Calculated properties

1. amorphous mixed oxide of indium, gallium and zinc in the atomic proportions 4:2:3, H atom (of a hydroxyl; nearest O at 0.995 and 1.77 Å; its O has Ga at 1.89 Å (which has 5 O), Zn at 1.93 Å (4 O)) at interstitial H (charge +1; as a hydroxyl; nearest metals Ga at 2.3 Å, Zn at 2.4 Å, Ga at 2.8 Å, In at 3.1 Å and Zn at 3.2 Å): LAK on r²SCAN geometries (remark: such values missed their lab check, which had only other elements; a learned potential made the glass) quadrupole coupling C_Q of ²H 0.207 MHz, field-gradient asymmetry η 0.06
2. amorphous InGaZnO4 capped with amorphous HfO2, O atom (bonded to 3 Hf at 1.99 to 2.04 Å; 5.8 Å into the amorphous HfO2 from the interface) in a stack: HSE06 (remark: one small model of the interface) intrinsic-atomic-orbital (IAO) charge of O (ground state) -0.71 e